Simulation summary

We ran PBEsol on Ag2Pb2BrCl5 (space group Cm) and found that its mean electron mass is 0.66 m_e.
We ran HSE06 on Au3NbSe4 (space group P-43m) and found that its mean electron mass is 0.26 m_e.
When ZnAt2 (space group P-3m1) is calculated with r2SCAN+D3(BJ), the mean electron mass is 0.38 m_e.
When Al4BP5 (space group R3m) is calculated with TM (remark: doubtful), the mean electron mass is 0.22 m_e.
We ran HSE12 on AuAlSiSe4 (space group I-4) and found that its mean electron mass is 0.20 m_e.
When CsAg2I3 (space group Immm) is calculated with WC (remark: doubtful), the mean electron mass is 0.37 m_e.
We ran rev-vdW-DF2 on AgAlSTe (space group Cc) and found that its mean electron mass is 0.15 m_e.
When SnSi5 (space group I-4m2) is calculated with LDA (remark: doubtful: the gap is so narrow that the bands may be inverted), the mean electron mass is 0.28 m_e.
We ran r2SCAN on Pb4HgS3Se2 (space group R3m) (remark: doubtful) and found that its mean electron mass is 0.23 m_e.
When BeZnSi2Sb2P2 (space group C2) is calculated with r2SCAN (remark: doubtful), the mean electron mass is 0.34 m_e.
When Mg2AgInS4 (space group I-42m) is calculated with LDA, the mean electron mass is 0.18 m_e.
We ran rSCAN on YSeCl (space group F-43m) and found that its mean electron mass is 0.75 m_e.
We ran r2SCAN on Cs2ZrBr5I (space group I4mm) (remark: doubtful) and found that its mean electron mass is 1.65 m_e.
We ran PBEsol on GdYO2F2 (space group C2/m) (remark: doubtful) and found that its mean electron mass is 7.22 m_e.
We ran PBEsol on MgZn3Ge4As8 (space group P1) (remark: doubtful: the gap is so narrow that the bands may be inverted) and found that its mean electron mass is 0.03 m_e.
We ran WC on KSnP (space group P3m1) and found that its mean electron mass is 0.13 m_e.
We ran HSE06+D3(BJ) on Bi2Sb2S3Se3 (space group R3m) and found that its mean electron mass is 0.21 m_e.
We ran HSE06 on Sr2TlTaO6 (space group Fm-3m) and found that its mean electron mass is 0.37 m_e.
We ran r2SCAN on MgCdZn2O4 (space group I-4m2) and found that its mean electron mass is 0.22 m_e.
When Cd3MgS3Te (space group P3m1) is calculated with SCAN+rVV10, the mean electron mass is 0.14 m_e.
When NaCuS (space group P4/nmm) is calculated with PBEsol, the mean electron mass is 0.11 m_e.
We ran rev-vdW-DF2 on AuAlS2 (space group Pccm) and found that its mean electron mass is 0.38 m_e.
When Ba2ZnO2Br2 (space group C2/m) is calculated with r2SCAN+D3(BJ)-ATM, the mean electron mass is 0.41 m_e.
When Si2TeS3 (space group C2) is calculated with LDA, the mean electron mass is 0.50 m_e.